DFT results

We ran PBEsol on a neutral manganese-site vacancy in cadmium manganese sulfide (CdMnS<sub>2</sub>) [No. 160] (28-atom cell) and found that its net spin magnetization integrated over the cell is 28 μ_B and its largest single-site spin moment (m<sub>max</sub>) is 3.851 μ_B.

We ran TPSS on a neutral silicon-site vacancy (site 7 of 9) in ordered Ge<sub>0.25</sub>Si<sub>0.75</sub> [No. 156] (36-atom cell) (remark: doubtful) and found that its net spin magnetization integrated over the cell is 0.375 μ_B and its largest single-site spin moment (m<sub>max</sub>) is 0.027 μ_B.

We ran PBE on N substituting for C in SnSi3C4 [P-43m] (1 in 16) (remark: doubtful) and found that its net spin magnetization integrated over the cell is 0.099 μ_B and its largest single-site spin moment (m<sub>max</sub>) is 0.003 μ_B.

When a neutral arsenic-site vacancy (site 1 of 4) in ordered GaP<sub>0.2</sub>As<sub>0.8</sub> [No. 8] (30-atom cell) is calculated with HSE06 (remark: doubtful), the net spin magnetization integrated over the cell is 0.000 μ_B and the largest single-site spin moment (m<sub>max</sub>) is 0.000 μ_B.

We ran r2SCAN on the neutral hydrogen interstitial in sulvanite-type Cu<sub>3</sub>TaS<sub>4</sub> (32-atom cell) and found that its net spin magnetization integrated over the cell is 1 μ_B and its largest single-site spin moment (m<sub>max</sub>) is 0.390 μ_B.

When substitutional antimony on the selenium site in zinc blende BeSe [No. 216] (1 in 27) is calculated with PBEsol (remark: doubtful: the moment doesn't fit the electron count, so bands are partly filled on this k-mesh), the net spin magnetization integrated over the cell is 0.777 μ_B and the largest single-site spin moment (m<sub>max</sub>) is 0.161 μ_B.

When a neutral phosphorus-site vacancy in gallium phosphide (GaP) [No. 166] (28-atom cell) is calculated with PBE (remark: doubtful), the net spin magnetization integrated over the cell is 0.401 μ_B and the largest single-site spin moment (m<sub>max</sub>) is 0.028 μ_B.

When a neutral hafnium-on-antimony antisite defect in SrHfSb<sub>2</sub>Te<sub>2</sub> [No. 99] (24-atom cell) is calculated with r2SCAN (remark: doubtful), the net spin magnetization integrated over the cell is 0.406 μ_B and the largest single-site spin moment (m<sub>max</sub>) is 0.091 μ_B.

We ran PBE on substitutional mercury on the gallium site (site 1 of 2) in indium gallium aluminum nitride (In<sub>3</sub>Ga<sub>2</sub>AlN<sub>6</sub>) [No. 8] (1 in 6) (remark: doubtful) and found that its net spin magnetization integrated over the cell is 0.481 μ_B and its largest single-site spin moment (m<sub>max</sub>) is 0.091 μ_B.

We ran PBE on a neutral Ge vacancy in Ge2N2O [Cmc21] (30-atom cell) and found that its net spin magnetization integrated over the cell is 4 μ_B and its largest single-site spin moment (m<sub>max</sub>) is 0.436 μ_B.

When a neutral gallium-site vacancy (site 1 of 2) in Ga<sub>2</sub>Al<sub>3</sub>P<sub>4</sub>As [No. 8] (30-atom cell) is calculated with r2SCAN (remark: doubtful: the moment doesn't fit the electron count, so bands are partly filled on this k-mesh), the net spin magnetization integrated over the cell is 2.821 μ_B and the largest single-site spin moment (m<sub>max</sub>) is 0.233 μ_B.

When a neutral phosphorus-site vacancy in Ga<sub>2</sub>AlPAs<sub>2</sub> [No. 44] (30-atom cell) is calculated with PBE (remark: doubtful), the net spin magnetization integrated over the cell is 0.328 μ_B and the largest single-site spin moment (m<sub>max</sub>) is 0.039 μ_B.

We ran r2SCAN on a neutral germanium-site vacancy in Mg<sub>2</sub>GeSiO<sub>6</sub> [No. 146] (40-atom cell) and found that its net spin magnetization integrated over the cell is 4 μ_B and its largest single-site spin moment (m<sub>max</sub>) is 0.534 μ_B.

We ran r2SCAN on a neutral Hf vacancy (site 2 of 3) in Hf3S5Se [P3m1] (36-atom cell) (remark: doubtful: the moment doesn't fit the electron count, so bands are partly filled on this k-mesh) and found that its net spin magnetization integrated over the cell is 3.423 μ_B and its largest single-site spin moment (m<sub>max</sub>) is 0.385 μ_B.

We ran PBE on Sn substituting for In in Sc2InN3 [P-3m1] (1 in 6) (remark: doubtful: the moment doesn't fit the electron count, so bands are partly filled on this k-mesh) and found that its net spin magnetization integrated over the cell is 0.620 μ_B and its largest single-site spin moment (m<sub>max</sub>) is 0.049 μ_B.

When a neutral calcium-site vacancy in cesium calcium bromide (CsCaBr<sub>3</sub>) [No. 194] (30-atom cell) is calculated with PBE+D3, the net spin magnetization integrated over the cell is 2 μ_B.